With DFT (r2SCAN), we obtain for F bound to the Mo vacancy in orthorhombic molybdenum mononitride (MoN) (Pnma, #62) (F coordinated by 2 Mo and 3 N, host N displaced from the lattice sites) a q_Bader(F) of -0.70 e and a F Bader volume of 9.0 Å³.
Calculations on interstitial F in RuO2 (P42/mnm) (another low site, F next to 1 Ru and 6 O, 1.47 Å from the nearest ideal O site) with DFT (r2SCAN) (remark: run without spin, though r2SCAN would give the crystal moments) yield a q_Bader(F) of -0.60 e and a F Bader volume of 8.3 Å³.